DFT results

hybrid DFT (HSE06) predicts that ZnScGaO4 (P21/m) has a calculated E_gap of 4.14 eV.
r²SCANh gives BaCu4S4 (P-3m1) a calculated E_gap of 0.08 eV.